Calculations on an O atom (neighbours Ga at 1.87 Å (which has 5 O), Ga at 1.88 Å (4 O), In at 2.14 Å (6 O)) in indium gallium oxide (amorphous, 1 In per 2 Ga) (defect-free, quenched sample 2, 1 eV broadening, energy scale calibrated to ZnO's measured peak) with r2SCAN with half a core hole (remark: such values missed their lab check; a learned potential made the glass) yield an onset of the O K-edge absorption (where the cross-section reaches 0.25 Mb) of 532.69 eV, a centroid of the O K-edge absorption (over 528 to 548 eV) of 538.82 eV, a peak energy of the O K-edge absorption (1st of 3 peaks) of 534.5 eV, a peak energy of the O K-edge absorption (2nd of 3 peaks) of 537.7 eV and a peak energy of the O K-edge absorption (3rd of 3 peaks) of 542.8 eV.
With r2SCAN with a full core hole, we obtain for an O atom (neighbours Ga at 1.90 Å (which has 5 O), Zn at 1.99 Å (4 O), Zn at 2.08 Å (5 O), In at 2.48 Å (6 O)) in In-Ga-Zn oxide (amorphous, 3:1:2 metal atomic ratio) (defect-free, quenched sample 5, 1 eV broadening, energy scale calibrated to ZnO's measured peak) (remark: such values missed their lab check; a learned potential made the glass) an onset of the O K-edge absorption (where the cross-section reaches 0.25 Mb) of 532.20 eV, a centroid of the O K-edge absorption (over 528 to 548 eV) of 538.61 eV, a peak energy of the O K-edge absorption (1st of 2 peaks) of 534.3 eV and a peak energy of the O K-edge absorption (2nd of 2 peaks) of 536.8 eV.
With r2SCAN with half a core hole, we obtain for an O atom (neighbours Ga at 1.92 Å (which has 4 O), Ga at 2.00 Å (5 O), In at 2.32 Å (6 O), In at 2.34 Å (6 O); 2.5 Å from the defect) at an O vacancy (charge +2; the missing O was bonded to 3 In and 1 Ga; nearest metals In at 2.0 Å, In at 2.0 Å, Ga at 2.2 Å, In at 2.6 Å and Ga at 3.7 Å) in indium gallium oxide (amorphous, 3 In per 1 Ga) (1 eV broadening, energy scale calibrated to ZnO's measured peak) (remark: such values missed their lab check; a learned potential made the glass) an onset of the O K-edge absorption (where the cross-section reaches 0.25 Mb) of 531.97 eV, a centroid of the O K-edge absorption (over 528 to 548 eV) of 538.57 eV, a peak energy of the O K-edge absorption (1st of 2 peaks) of 534.6 eV and a peak energy of the O K-edge absorption (2nd of 2 peaks) of 539.0 eV.
Calculations on an O atom (neighbours Ga at 1.83 Å (which has 4 O), Zn at 1.90 Å (3 O), In at 2.10 Å (5 O); 2.88 Å from the defect) at an O vacancy (charge +2; the missing O was bonded to 2 Ga and 1 Zn; nearest metals Ga at 2.5 Å, Ga at 2.9 Å, Zn at 3.0 Å, Ga at 3.6 Å and In at 3.8 Å) in amorphous InGaZnO4 of low density (4.75 g/cm³) (1 eV broadening, energy scale calibrated to ZnO's measured peak) with LAK with a full core hole on r2SCAN geometries (remark: such values missed their lab check; a learned potential made the glass) yield an onset of the O K-edge absorption (where the cross-section reaches 0.25 Mb) of 532.22 eV, a centroid of the O K-edge absorption (over 528 to 548 eV) of 538.39 eV, a peak energy of the O K-edge absorption (1st of 4 peaks) of 534.2 eV, a peak energy of the O K-edge absorption (2nd of 4 peaks) of 539.1 eV, a peak energy of the O K-edge absorption (3rd of 4 peaks) of 543.6 eV and a peak energy of the O K-edge absorption (4th of 4 peaks) of 546.7 eV.